Simulation summary

At the rev-vdW-DF2 level, CH3C(CH2)OH* → CH3C(CH)OH* + H* on Rh(111) (remark: not checked against measurements) shows a ΔE of reaction with adsorbates at infinite separation of -0.17 eV.
At the ωB97M-V/SMD//B3LYP-D4 level, the aqueous cleavage of the Ge-F bond of Ge(OH)3-F by water (3 further explicit waters, in pure water, associative path) (remark: this method missed its lab check) shows an Eel(reactant complex) − Eel(separated reactants) of -44.1 kJ/mol, an electronic energy of the first saddle point (Ge–O bond formation) measured from the separated reactants of -37.4 kJ/mol, an electronic energy of the first intermediate (adduct) relative to the separated reactants of -53.0 kJ/mol, a ΔE_elec of the H-transfer transition state TS2 vs. separated reactants of -43.6 kJ/mol, an electronic energy ΔE of intermediate 2 (adduct) referenced to the free reactants of -43.3 kJ/mol and an electronic energy ΔE of the third TS (rupture of the Ge–F bond) measured from the isolated reactants of -8.8 kJ/mol.
At the r2SCAN ΔSCF level, a Si-for-Y substitution in cubic yttrium oxide (charge -1, on the Y site with 6 O at 2.25 to 2.33 Å, atom: Si with 3 O at 1.70 to 1.71 Å and 3 Y at 2.90 to 3.01 Å, part of the defect) (remark: such values missed their lab check; the frozen core may make Si's shifts 10 to 20% too large) shows a Si 2p BE shift referenced to the silicon-on-yttrium defect with charge +1 of -1.90 eV, an initial-state contribution to the Si 2p core-level shift relative to substitutional Si on the Y site in charge state +1 of -1.40 eV and a core-hole screening contribution to the Si 2p binding-energy shift with respect to substitutional Si_Y with charge +1 of -0.50 eV.
At the PBEsol ΔSCF on r2SCAN+rVV10 geometries level, a surface Ru atom (bonded to 2 H and 9 Ru; 1.2 Å below the adsorbate-free surface's top heavy atom) beside the adsorbed product of the step H2 → H* + H* (H2 dissociates at a bond to H) on O-precovered Ru(0001) (0.25 ML, hcp sites, 2×2) (coverage 0.99 per nm²) (remark: the product may have lower forms) shows a Ru 3d5/2 core-level binding energy relative to EF (calibrated against one experimental peak) of 279.56 eV and a Ru 3d5/2 binding energy shift relative to the substrate peak of -0.43 eV.
At the binary-encounter-Bethe (BEB) theory on Hartree-Fock orbitals with an ωB97M-V threshold level, gaseous CuF2 (name: copper difluoride) (remark: not checked against measurements; Hartree-Fock's electronic state may differ from DFT's) shows a 15 eV total electron ionisation (EI) cross-section of 0.115 Å², a 20 eV total electron ionisation (EI) cross-section of 0.747 Å², a 30 eV total electron ionisation (EI) cross-section of 2.15 Å², a 50 eV total electron ionisation (EI) cross-section of 3.74 Å², a 70 eV total electron ionisation (EI) cross-section of 4.46 Å² and a 100 eV total electron ionisation (EI) cross-section of 4.86 Å².
According to PBEsol + Boltzmann transport with a constant mean free path, hexagonal ZrRhSn (P-62m, No. 189) (r2SCAN structure) (remark: the same calculation in r2SCAN missed its lab check; so anisotropic that a polycrystal's value can lie far from the mean) has an apparent charge-carrier density from the modulus of the mean Hall constant at 295 K of 0.332 ×10²² cm⁻³ and a ratio of Hall mobility to mean free path (in nm) at 295 K of 5.36 cm²/Vs.
According to LAK, tetragonal ZrGeSb (P4/nmm, No. 129) (r2SCAN structure) has a Fermi velocity averaged over the Fermi surface of 7.61 ×10⁵ m/s.
According to harmonic transition-state theory on rev-vdW-DF2, SiBr2I* dissociation to SiBrI* + Br* over Si-terminated TiSi(210) (lattice constants b < c < a) (remark: this method missed its lab check on barriers; the saddle is mainly another motion than the bond's breaking) has a log10 k_fwd (s⁻¹) at 200 °C of 11.8, a log10 k_fwd (s⁻¹) at 300 °C of 11.9, a log10 k_fwd (s⁻¹) at 400 °C of 12.0 and a log10 of the backward rate constant in site⁻¹ s⁻¹ at 300 °C and unit coverages of 9.4.
At the r2SCAN ΔSCF on HSE06 geometries level, an O atom (bonded to 3 Al at 1.76 to 1.92 Å; 2.5 Å from the defect's centre; 3.7 Å into the amorphous Al2O3 from the interface) at interstitial H (charge -1; 5.4 Å into the amorphous Al2O3 from the interface) in a stack of amorphous Al2O3 on an amorphous SiO2 substrate (remark: atoms' shifts narrowly missed their lab check; one small model of the interface; includes a wider rearrangement of the stack; atoms move off their sites) shows an O 1s core-electron binding energy shift (ΔCEBE), zeroed at the interior average of the amorphous Al2O3 film without the defect of -0.85 eV.
At the r2SCAN+rVV10 level, wurtzite GaN alloyed with Y at 8.33% of the cation sites ((0001) film at +2% biaxial strain, one quasi-random Ga44Y4N48 cell) (remark: not checked against measurements) shows a kt² of 5.8 %.
At the DFT-HSE06 level, interstitial O in amorphous In-Ga-Zn oxide (In:Ga:Zn = 2:1:1) (remark: a learned potential made the glass; not checked against measurements, and a related check on crystals missed) shows a σ[ε(0/-2)], site-to-site of 0.21 eV and a site-to-site standard deviation of the charge transition level ε(0/-2) relative to the VBM of 0.20 eV.
At the CCSD(T)//ωB97X-D3(BJ) level, the gas-phase formation of Ir(CH3O)(CO)3 and CH3CHCH2 from Ir(CH2CHCH2)(CO)3 and CH3OH by protonolysis (remark: the same calculation in ωB97M-V missed its lab check on transition metals' reaction enthalpies) shows a ΔrH(298 K) of 38.4 kJ/mol.